With r2SCAN on r2SCAN+rVV10 geometries, we obtain for one CO2 molecule in amorphous SiO₂ network (at one cell's lowest site, centred 3.17 Å from the nearest atom of the undisturbed glass, closest contact O to O 3.04 Å) (remark: not checked against measurements; a learned potential made the glass) a ΔE_sol (free gas → dissolved state, negative if exothermic) of -0.21 eV.

Calculations on H trapped at a vacancy of Al in Al3Sc (space group Pm-3m) (H next to 1 Al and 2 Sc, including the vacancy's formation, H taken from H2 gas, removed Al referred to the pure element) with RPBE on rescaled r2SCAN geometries (remark: not checked against measurements) yield a dissolution energy neglecting zero-point vibrations of 1.59 eV and an impurity solution energy after r2SCAN zero-point correction of 1.61 eV.

Calculations on B bound to a monovacancy in aluminium (space group Fm3̄m) (B next to 5 Al, including the vacancy's formation, B taken from α-rhombohedral B) with RPBE on rescaled r2SCAN geometries (remark: not checked against measurements) yield a dissolution energy neglecting zero-point vibrations of 1.96 eV.

Calculations on one F atom captured by the N monovacancy in hafnium(III) nitride (space group Fm3̄m) (F next to 6 Hf, including the vacancy's formation, F taken from HF with release of H2, removed N referred to the pure element) with PBEsol on rescaled r2SCAN geometries (remark: not checked against measurements) yield a dissolution energy neglecting zero-point vibrations of 4.07 eV and an impurity solution energy after r2SCAN zero-point correction of 3.99 eV.

With r2SCAN+rVV10 on r2SCAN geometries, we obtain for Rh_i in amorphous HfSiO₄ (charge +1, Fermi level at mid-gap, mean over cells' lowest sites) (remark: not checked against measurements; a learned potential made the glass) an insertion energy relative to bulk Rh of 2.22 eV and a solution energy relative to an isolated Rh atom of -3.57 eV.

Calculations on substitutional Ta on the Mo site in moly disilicide (space group I4/mmm) with PBEsol on r2SCAN geometries (remark: not checked against measurements; may not be converged with the cell's size) yield a Ta impurity formation energy, referenced to bulk Ta and bulk Mo of 0.38 eV.

With DD-PBE0 on r2SCAN geometries, we obtain for Al_i in amorphous MgAl₂O₄ (charge 0, mean over cells' lowest sites) (remark: not checked against measurements; a learned potential made the glass; an electronic state is unsure) a solution energy relative to an isolated Al atom of -0.60 eV.

Calculations on an Li atom inserted into amorphous SiOCN containing 11% H (charge 0, mean over cells' lowest sites) with DD-PBE0 on r2SCAN geometries (remark: not checked against measurements; the glass is a bond-switching model; charge or spin leaves the guest in some cells) yield a solution energy relative to an isolated Li atom of -1.34 eV.

With RPBE on rescaled r2SCAN geometries, we obtain for one H atom captured by the Ta monovacancy in tantalum heminitride (space group P3̄1m) (H next to 3 Ta and 1 N, including the vacancy's formation, H taken from H2 gas, removed Ta referred to the pure element) (remark: not checked against measurements) a dissolution energy neglecting zero-point vibrations of 1.96 eV and an impurity solution energy after r2SCAN zero-point correction of 2.04 eV.

With r2SCAN on r2SCAN+rVV10 geometries, we obtain for one Kr atom in hydrogenated silicon nitride glass (SiN:H, H atomic fraction 20%) represented by Si₄₄N₆₂H₂₆ (at one cell's lowest site, centred 2.78 Å from the nearest atom of the undisturbed glass, closest contact Kr to H 2.79 Å) (remark: not checked against measurements; the glass is a bond-switching model) a ΔE_sol (free gas → dissolved state, negative if exothermic) of -0.12 eV.

With PBEsol on rescaled r2SCAN geometries, we obtain for one F atom captured by the Mo monovacancy in Mo₃Al (space group Pm3̄n) (F next to 1 Al and 2 Mo, including the vacancy's formation, F taken from HF with release of H2, removed Mo referred to the pure element) (remark: not checked against measurements) a dissolution energy neglecting zero-point vibrations of 4.28 eV and an impurity solution energy after r2SCAN zero-point correction of 4.21 eV.

With HSE06 on r2SCAN geometries, we obtain for an extra Rh atom in hydrogenated amorphous silicon carbide (SiC:H) with 42% H (charge +1, Fermi level at mid-gap, mean over cells' lowest sites) (remark: not checked against measurements; the glass is a bond-switching model) a solution energy relative to an isolated Rh atom of -3.38 eV.

Calculations on Cu on Zr's site in ZrN (space group Fm-3m) with optB86b-vdW on r2SCAN geometries (remark: not checked against measurements) yield a Cu impurity formation energy, referenced to bulk Cu and bulk Zr of 4.28 eV.

Calculations on one Kr atom in hydrogenated amorphous silicon carbonitride (SiCN:H) with 21% H (modelled as Si46N32C26H28) (at one cell's lowest site, centred 2.36 Å from the nearest atom of the undisturbed glass, closest contact Kr to H 2.42 Å) with r2SCAN on r2SCAN+rVV10 geometries (remark: not checked against measurements; the glass is a bond-switching model; bonds of the glass change; counted from a lower form of the glass) yield a ΔE_sol (free gas → dissolved state, negative if exothermic) of 0.04 eV.

Calculations on one HCl molecule in a-SiO₂ (1 OH per 6 Si, Si₃₆O₇₅H₆ supercell) (at one cell's lowest site, centred 2.8 Å from the nearest atom of the undisturbed glass, closest contact H to O 1.86 Å) with PBE0-D3(BJ) on r2SCAN+rVV10 geometries (remark: not checked against measurements; the glass is a bond-switching model) yield a ΔE_sol (free gas → dissolved state, negative if exothermic) of -0.46 eV.

Calculations on Pd on Al's site in NiAl (space group Pm-3m) with PBEsol on r2SCAN geometries (remark: not checked against measurements) yield a Pd impurity formation energy, referenced to bulk Pd and bulk Al of 0.85 eV.